Simulation summary

LaVO4 in Pban, no. 50
functional: r2SCAN
elastic Debye temperature θ_D: 451.3 K

K2Cu2SSe in Amm2, no. 38
functional: PBEsol
elastic Debye temperature θ_D: 186.6 K